Simulation summary

compound & symmetry & system & theory & result \\
\hline
AlCr$_{3}$ & Pm-3n, No. 223 & (111)-oriented surface, top layer half a layer of Al, then 3 Cr & r2SCAN & outward relaxation of surface Al atoms relative to the slab center -0.12 angstrom \\
Ga$_{2}$MgTeO$_{6}$ & C2/c, No. 15 & (100)-oriented surface, top layer Ga, then O & r2SCAN & outward relaxation of surface Ga atoms relative to the slab center -0.07 angstrom \\
ordered SrTe$_{0.2}$Se$_{0.8}$ & I4/m, No. 87 & (001)-oriented surface, top layer Sr$_{5}$TeSe$_{4}$, then Sr$_{5}$TeSe$_{4}$ & r²SCAN+rVV10 & outward relaxation of surface Te atoms relative to the slab center 0.25 angstrom; outward relaxation of surface Se atoms relative to the slab center -0.03 angstrom \\
PtCaSb & Pnma, No. 62 & (001)-oriented surface, top layer Ca, then PtSb & r2SCAN & outward relaxation of surface Ca atoms relative to the slab center -0.25 angstrom \\
Rb$_{2}$Se$_{5}$ & P2$_{1}$2$_{1}$2$_{1}$, No. 19 & (100)-oriented surface, top layer half a layer of Se, then Rb & r²SCAN+rVV10 & outward relaxation of surface Se atoms relative to the slab center -0.05 angstrom \\
Zn$_{2}$Cu$_{2}$Eu$_{3}$P$_{4}$ & P-3m1, No. 164 & (10-11)-oriented surface, top layer Eu (out of EuP), then Cu, P (out of EuP) and P & r2SCAN & outward relaxation of surface Eu atoms relative to the slab center -0.12 angstrom \\
AgCuPSe4 & I-4 & (100) surface, ending in Se over Se and AgCuP & r²SCAN+rVV10 & outward relaxation of surface Se atoms relative to the slab center -0.34 angstrom \\
wurtzite GaSb & - & (11-20)-oriented surface, top layer GaSb, then GaSb & r²SCAN+rVV10 & outward relaxation of surface Ga atoms relative to the slab center -0.51 angstrom; outward relaxation of surface Sb atoms relative to the slab center 0.23 angstrom \\